The etch step (*Si)(*SiF)2SiF + H(g) → (*SiF)2SiHF + *Si• (H• breaking the Si-Si back bond) on (110)-oriented silicon in which every top surface atom carries one F atom (1.25 nm² cell) was studied in r²SCAN+rVV10, where its zero-point energy difference, product minus isolated reactants equals 0.19 eV.